P_Si near the SiO2/Si3N4 interface, 0.9 Å into the amorphous SiO2 from interface 2, at a site bonded to 1 N + 3 O | TASK (remark: one site in one model; the same calculation in HSE06 missed its lab check) | transition level above valence band of amorphous Si3N4 (+1/-1): 2.00 eV
SiO2 (amorphous, 4.1 surface OH per nm²), C atom (in a molecule with no bond to the surface; bonded to 3 H and Si; one of 3 alike) of intact adsorbed SiMe3(OH), coverage 0.69 per nm² | r2SCAN on r2SCAN+rVV10 geometries (remark: one small patch, and a learned potential made the glass; the surface is metastable, as it has a lower form) | Bader charge of C (ground state): -0.76 e | Bader charge of C (with the core hole, counting its charge): -1.39 e | adsorbate's gain of Bader electrons with the core hole (which overstates the charge transfer): 0.05 | range of the initial-state C 1s shifts over the like atoms (highest less lowest): 0.28 eV
tetragonal GeO2, yttrium replacing germanium (Y_Ge), charge 0, spin 1/2, about Cs symmetry, nucleus: Ge with 6 O at 1.83 to 1.96 Å, 1.96 Å from the atom with the most spin | PBEsol on HSE06 geometries | quadrupole coupling eQVzz/h of ⁷³Ge: 12.5 MHz | net spin on the atom (in its Voronoi cell): -0.005 electrons
conversion of surface-bound BH3 to surface-bound BH2 and one H adatom on Ir(111) with acac preadsorbed at an areal density of 1.9 nm⁻², 1.61 nm² cell, acac: acetylacetonate | RPBE//rev-vdW-DF2 (remark: any barrier to entering the layer is left out; the saddle is mainly another motion than the bond's breaking; further bonds break past the saddle; the top lies below the separated reactants or products) | energy of the transition state relative to the gas-phase reactant: -2.04 eV
otherwise H-covered Si(110), band of the bend of SiH bonded to Ge and two Si (2 modes per cell) beside the reacting site before the step Si2H6(g) → Si2H5* + H* (at two bonded surface atoms (bare Si and bare Ge)), 1.3 nm² cell | rev-vdW-DF2 (remark: not checked against measurements) | infrared intensity (per cell, field normal to the surface): 1.4 km/mol
amorphous In-Ga oxide (In:Ga = 1:2), Ga atom (bonded to 4 O at 1.78 to 1.91 Å), defect-free, quenched sample 8 | r2SCAN with semicore states (remark: such values missed their lab check; a learned potential made the glass) | quadrupole coupling C_Q of ⁷¹Ga: 19.7 MHz
monoclinic O2Zr, iridium replacing zirconium (Ir_Zr), charge -2, spin 1/2, about C1 symmetry, nucleus: Zr with 7 O at 2.05 to 2.22 Å, 3.58 Å from the atom with the most spin | DD-PBE0 on HSE06 geometries (remark: not checked against measurements; this charge is never the stable one) | quadrupole coupling eQVzz/h of ⁹¹Zr: -20.2 MHz
amorphous GaZnO_x (Ga/Zn = 1/5), O atom (bonded to 1 Ga and 2 Zn at 1.85 to 1.98 Å), defect-free, quenched sample 6 | LAK on r2SCAN geometries (remark: such values missed their lab check; a learned potential made the glass) | quadrupole coupling C_Q of ¹⁷O: 4.02 MHz
β-Si3N4(0001) with 6.0 NH2 and 6.0 NH per nm², reaction N-Si(SiCl3)Cl2* + NH2 → N-Si(SiCl3)Cl(NH2)* + Cl (ligand's substitution by a radical; following N-H* + Si2Cl6 → N-Si(SiCl3)Cl2* + HCl; the grafted Si is bonded to one NH of the surface; SiCl3 = trichlorosilyl), 1.50 nm² cell | HSE06-D3(BJ)//r2SCAN+rVV10 (remark: not checked against measurements) | reaction energy (from the separated reactants to the separated products): 0.05 eV
CsCl-type NiAl bicrystal with W-for-Ni substitution at its Σ5 (210)[001] symmetric tilt boundary, 1.36 solute atoms per nm² | PBEsol (remark: not checked against measurements) | segregation energy from the same sort of site in bulk NiAl (negative if bound) (most stable site): -0.29 eV
formation of Co(PF3)4* and H* from CoH(PF3)4* on the Co/Si-terminated CoSi(100) slab with Co preadsorbed at an areal density of 20.5 nm⁻², 1.56 nm² cell | harmonic transition-state theory on r2SCAN+rVV10//rev-vdW-DF2 (remark: the same calculation in rev-vdW-DF2 missed its lab check on clean surfaces' barriers; the energy of spin polarization is rev-vdW-DF2's; the slab's lower magnetic state isn't used; may be too fast, as any rise to the separated fragments isn't counted) | log10 of the reaction probability per collision from the gas (300 °C): 0.0
Ta2AlC [P63/mmc], interstitial Sb | optB86b-vdW on r2SCAN geometries (remark: not checked against measurements; it pushes an atom of Al off its site) | solution energy (against bulk Sb): 3.03 eV
a bilayer of GaSe-type GaInS2 (S-Ga-In-S from the bottom) in AbbA CbbC stacking, sites lettered from the bottom, anions in capitals | rev-vdW-DF2 (remark: not checked against measurements) | energy relative to AbbA BaaB stacking: -1.61 meV per unit cell | interlayer spacing between the facing atomic planes: 3.002 Å | electrostatic potential step (vacuum above minus below): -645.3 mV | interlayer shear mode of rigid layers: 15.8 cm-1 | interlayer breathing mode of rigid layers: 26.6 cm-1
pristine MgO(100), ordered monolayer of the alcohol C8H18O (R-OH → RO* + H*, R = octyl, H* on a surface anion), 4.55 molecules per nm², 2 per cell | rev-vdW-DF2 (remark: this kind of calculation missed its lab check; protons moved, so the layer isn't quite the equation's product) | monolayer thickness (from the uncoated surface's top atom to the molecules', not counting H): 10.1 Å
amorphous phase of In-Ga-Zn-O with 5:1:6 cation stoichiometry, Zn atom (bonded to 4 O; 3.14 Å from the defect) at interstitial H (charge -1; as a hydroxyl; nearest metals Zn at 2.6 Å, In at 2.7 Å, Ga at 2.8 Å, In at 2.9 Å and In at 2.9 Å) | LAK on r2SCAN geometries (remark: such values missed their lab check; a learned potential made the glass; it may ionize in a larger cell; metals trap two of the electrons, and in HSE06 such forms are almost never as stable as charge +1) | quadrupole coupling C_Q of ⁶⁷Zn: 11.2 MHz
C [Fd-3m], Er on C's site, charge +1, no free-carrier scattering | r2SCAN + T-matrix and Boltzmann transport (remark: this method missed its lab check on dopants that give free carriers; may not be converged in the phonon mesh; rough, as it's largely extrapolated to long waves; rough, as its electronic state depends on the k-points; its structure depends on the supercell's size) | lattice thermal conductivity at 300 K (1e21 defects/cm³): 54.3 W/(m K)
amorphous phase of In-Ga-Zn-O with 10:1:1 cation stoichiometry, In atom (bonded to 6 O; 3.16 Å from the defect) at interstitial H (charge -1; as a hydroxyl; nearest metals Ga at 2.4 Å, In at 2.6 Å, In at 2.7 Å, In at 2.7 Å and In at 3.2 Å) | r2SCAN (remark: such values missed their lab check, which had only other elements; a learned potential made the glass; metals trap two of the electrons, and in HSE06 such forms are almost never as stable as charge +1; includes a lasting rearrangement of the glass) | quadrupole coupling C_Q of ¹¹⁵In: -136 MHz | field-gradient asymmetry η: 0.62
bixbyite O3Y2, oxygen–zirconium defect pair (O_i–Zr_Y), charge -1, on the Y site with 6 O at 2.25 to 2.33 Å, atom: Zr with 7 O at 2.06 to 2.48 Å, part of the defect | HSE06 ΔSCF on r2SCAN geometries (remark: such values missed their lab check, which had only other elements) | core-level Zr 3d binding-energy shift (relative to Zr on Y's site at charge +1): -0.66 eV
a shorted capacitor of wurtzite AlN (0001) between Pd(001) electrodes, 8 cation planes thick, fcc Pd strained to fit the film, abrupt single-domain model | PBEsol with a finer k-mesh on r2SCAN+rVV10 geometries (remark: the same calculation in r2SCAN+rVV10 missed its lab check; includes any change in the interface's bonding) | change in the electron barrier on polarization switching (pointing away from the electrode minus toward it): 0.44 eV
AlN, carbon–boron defect pair (C_N–B_Al), charge 0, spin 1/2, about C1 symmetry, nucleus: Al with 3 N at 1.87 to 1.88 Å and 1 C at 2.10 Å, 2.1 Å from the atom with the most spin | r2SCAN on HSE06 geometries (remark: the isotropic part lacks core polarization) | isotropic ²⁷Al hyperfine coupling a: 64.8 MHz | axial ²⁷Al hyperfine coupling b (A∥ = a + 2b): 16.5 MHz
corundum (Al2O3), zirconium–carbon defect pair (Zr_Al–C_Al), charge +1, spin 1/2, about C3 symmetry, nucleus: Al with 6 O at 1.84 to 1.96 Å, 2.96 Å from the atom with the most spin, mean of 3 alike | r2SCAN on HSE06 geometries (remark: this charge is never the stable one) | quadrupole coupling eQVzz/h of ²⁷Al: 5.24 MHz | net spin on the atom (in its Voronoi cell): 0.003 electrons
thermal-mode ALD Ni on Ni(111) (precursor: NiCl2, co-reactant: HCOOH), doses: 10 Pa for 2 s then 100 Pa for 10 s, with 5 s purges | a mean-field microkinetic model on r2SCAN+rVV10//rev-vdW-DF2 (worse than guessing on published processes) (remark: this model missed its lab check; growth may be false or begin too cold, as the functionals may put it too far downhill) | lowest temperature of the ALD window (scanned from 50 to 400 °C): 325 °C | highest temperature of the ALD window (scanned from 50 to 400 °C): 400 °C
monoclinic HfO2 [P21/c], sulfur–lanthanum defect pair (S_O–La_Hf), charge 0, spin 1/2, on the O site with 3 Hf at a mean 2.08 Å, about C1 symmetry, nucleus: O with 3 Hf at 2.10 to 2.15 Å, 2.55 Å from the atom with the most spin | PBEsol on HSE06 geometries (remark: this charge is never the stable one; the sign means little, as η is near 1) | quadrupole coupling eQVzz/h of ¹⁷O: 1.19 MHz
SiCl4* → SiCl3* + Cl* over Si-terminated TaSi2(10-12) in the presence of 3.9 N(CH3)2 per nm², 1.53 nm² cell | rev-vdW-DF2 (remark: the barrier may be too low, as DFT didn't follow the whole path) | Si-Cl distance in the transition state (breaking bond): 2.58 Å | magnitude of the transition state's imaginary frequency (rigid slab): 167 cm-1 | net Bader charge on the adsorbate in the transition state: -0.71 e | zero-point correction to the forward barrier: -0.05 eV